Calculated properties

When LiAlPb2O6 (R3) is calculated with GGA-PBEsol, the cell volume per atom is 11.5 Å^3/atom.
When PbCdF4 (P4/mmm) (under 10 GPa pressure) is calculated with rSCAN, the calculated energy gap is 3.51 eV.
When Ti5Al2C3 MAX phase (+1% isotropic strain within the (11-20) plane) is calculated with HSE, the DOS within ~0.2 eV of EF is 0.234 states/eV per atom.
We ran GGA-PBEsol on Ta3WB4 (P-1) and found that its cell volume per atom is 10.9 Å^3/atom.
We ran v2-sregTM on In3GaSe3S (Cm) (+2% biaxial strain in the (100) plane) and found that its calculated energy gap is 0.59 eV.
When C9H7P3 (P-1) is calculated with rVV10, the formation enthalpy is 0.20 eV per atom.
When lithium hexahydridoplatinate(IV) (Li2PtH6) (Fm-3m) (uniaxially strained by +1% along [110]) is calculated with MACE-MPA-0+D3(BJ) (machine-learned potential), the cell volume per atom is 8.1 Å^3/atom.
When LuCuBi2 (P4/nmm) is calculated with SevenNet-0 (machine-learned potential) (remark: without LO-TO splitting), the ω_max(Γ) is 127 cm^-1.
We ran DFT-LDA on C6H14Cl4CoN2 (P21/c) and found that its maximum local spin moment is 2.470 μ_B.
When InAlW2O8 (P-3m1) is calculated with GGA-PBEsol, the VRH shear modulus G is 26.13 GPa, the VRH Young's modulus is 65.57 GPa, the stiffness matrix element C11 is 130.7 GPa, the stiffness matrix element C12 is 59.64 GPa and the stiffness matrix element C13 is 19.16 GPa.
We ran r2SCAN+D3(BJ) on Nb2Se5 (Pmmn) and found that its electron effective mass is 0.50 m₀.
We ran PET-MAD-S 1.6 (machine-learned potential) on NaLiRaSnSe4 (I-4) (-2.4% isotropic strain within the (001) plane) and found that its total energy per atom referenced to zero strain is 6.181 meV per atom and its mean biaxial stress (tension positive) is -1.346 GPa.
When FeNiAs (P-62m) is calculated with SevenNet-0 (machine-learned potential), the formation enthalpy is -0.16 eV per atom.
When calcium hexafluorosilicate (CaSiF6) (R-3) is calculated with PET-MAD-S 1.6 (machine-learned potential), the stiffness matrix element C44 is 35.53 GPa, the VRH Poisson's ratio is 0.011, the polycrystalline longitudinal sound velocity is 3.754 km s⁻¹, the transverse elastic wave velocity in the polycrystal is 2.641 km s⁻¹ and the Debye temperature derived from elastic moduli is 359.6 K.
When triiron aluminide (Fe3Al) (I4/mmm) (-2% isotropic strain within the (001) plane) is calculated with PBEsol+DMFT, the largest persistent d-electron local moment in the paramagnet is 2.166 μ_B and the largest instantaneous d-shell magnetic moment is 2.507 μ_B.
When B19 MoIr is calculated with PBEsol+DMFT, the largest persistent d-electron local moment in the paramagnet is 0.099 μ_B, the largest instantaneous d-shell magnetic moment is 1.764 μ_B and the quasiparticle mass enhancement is 1.074.
We ran OFR2 on ordered K0.5Na0.5SrCl3 (R3) (-2.4% equibiaxial strain in (10-10), other strain components zero) (remark: doubtful) and found that its hole effective mass (harmonic mean over directions) is 1.661 m₀.
We ran DFT-LDA on C18H10Cl2O2Se2 (P2_1/c) and found that its hole effective mass (harmonic mean over directions) is 2.136 m₀.
When Zr2IrSi2 (Immm) is calculated with WC (remark: doubtful: the average over energy may be far from the value at the Fermi level itself, and can even change the other way), the DOS within ~0.2 eV of EF is 0.557 states/eV per atom.
We ran GW (G0W0 from r2SCAN) on Ga5N2P2As (Imm2) (+2% uniaxial strain along [010]) and found that its calculated energy gap is 1.44 eV.
We ran RPA@r2SCAN on YSc2InC (P4/mmm) and found that its formation enthalpy is -0.71 eV per atom.
When Mo8Ni (I4/mmm) is calculated with BLYP, the DOS within ~0.2 eV of EF is 1.107 states/eV per atom.
We ran r²SCAN on CrPd2Cu (Fmmm) and found that its DOS within ~0.4 eV of EF is 0.658 states/eV per atom and its maximum local spin moment is 3.505 μ_B.
We ran PET-OMAD-S (machine-learned potential) on Ag3TlGa2Se6 (C2/m) (remark: without LO-TO splitting) and found that its ω_max(Γ) is 182 cm^-1.
When Mo3Si4C7 (R3m) is calculated with SevenNet-l3i5 (machine-learned potential), the formation enthalpy is 0.12 eV per atom.
When Ti3Pt3Ge2Si (Imm2) is calculated with HLE17, the hole effective mass (harmonic mean over directions) is 0.803 m₀.
When Na2SrBe2F8 (R-3m) ([11-20]–[1-100] shear strain: +2.4%) is calculated with r²SCAN, the total energy per atom referenced to zero strain is -6.488 meV per atom and the σ_shear is 0.446 GPa.
We ran MACE-MPA-0 (machine-learned potential) on barium lutetium tantalate (Ba2LuTaO6) (P4/mmm) and found that its VRH shear modulus G is 82.89 GPa, its VRH Young's modulus is 207.3 GPa, its stiffness matrix element C11 is 283.0 GPa, its stiffness matrix element C12 is 81.23 GPa, its stiffness matrix element C13 is 69.34 GPa and its stiffness matrix element C33 is 243.3 GPa.
We ran r2SCAN+SOC on CoIn2 (Fddd) (+1.5% uniaxial strain along [001], other dimensions held) (remark: doubtful: the average over energy may be far from the value at the Fermi level itself, and can even change the other way) and found that its DOS within ~0.4 eV of EF is 0.875 states/eV per atom.
We ran r2SCAN+D4 on Au5Cd (P-62m) (remark: doubtful: it includes the strain energy of another functional's geometry) and found that its formation enthalpy is -0.10 eV per atom.
When Mg5Ag6Al (Immm) (at the lattice parameters of Mg5Ag6In) is calculated with PET-MAD-S 1.6 (machine-learned potential), the VRH shear modulus G is 28.16 GPa, the VRH Young's modulus is 73.07 GPa, the VRH Poisson's ratio is 0.298, the polycrystalline longitudinal sound velocity is 4.023 km s⁻¹, the transverse elastic wave velocity in the polycrystal is 2.160 km s⁻¹ and the Debye temperature derived from elastic moduli is 272.8 K.
We ran HSE06+D3(BJ) on SO3 (P21/c) (+4.5% shear strain between [001] and [010]) and found that its calculated energy gap is 7.50 eV.